Calculated properties

formula  space group  system  functional  summed spin population Σρ(Al) [electrons]  summed spin population Σρ(F) [electrons]  summed spin population Σρ(Hf) [electrons]  summed spin population Σρ(O) [electrons]
θ-Al₂O₃  C2/m  complex formed by F replacing O and Hf replacing Al, defect charge -1, electron spin 1/2, O site with 3 O–Al bonds averaging 1.83 Å and Al site with 6 Al–O bonds averaging 1.93 Å, symmetry approx. C1  HSE06  0.28  0.05  0.44  0.22